Calculated properties

crystal  symmetry  system  functional  result
BiSb3SeS2Te3  Cm  -  PBE+D3(BJ)  lattice constant a 7.153 Å; unit-cell parameter b 4.124 Å; lattice parameter c 19.33 Å; mass density 6.455 g/cm3; mean distance to the closest neighbouring atom 2.893 Å; average distance between Se and its 3 nearest neighbours 2.852 Å
TaNbO5  Pm  N substituting for O (site 5 of 5), 1 in 20  DFT-PBE  lattice constant a 3.860 Å; unit-cell parameter b 3.889 Å; lattice parameter c 6.883 Å; average distance from the dopant site to its 2 nearest neighbors 1.948 Å; ΔV/V (per-atom volumes) 0.586 %
Ga5AlN6  P31m  C substituting for N (site 3 of 3), 5.56% C  DFT-PBE  lattice constant a 5.551 Å; lattice parameter c 5.243 Å; average distance from the dopant site to its 4 nearest neighbors 1.972 Å; ΔV/V (per-atom volumes) 0.745 %
MgN<sub>2</sub>Si  P3m1, No. 156  -  DFT-PBE  lattice constant a 3.108 Å; lattice parameter c 5.303 Å